Computed values

HSE06 on r2SCAN geometries run on a-InGaZnO4, Ga atom (bonded to 5 O; 2.54 Å from the defect) at interstitial H (charge +1; as a hydroxyl; nearest metals Zn at 2.5 Å, Ga at 2.5 Å, In at 2.6 Å, Zn at 2.6 Å and In at 2.9 Å) (remark: such values missed their lab check; a learned potential made the glass; includes a lasting rearrangement of the glass) finished: nuclear quadrupole coupling constant C_Q of ⁷¹Ga = -17.9 MHz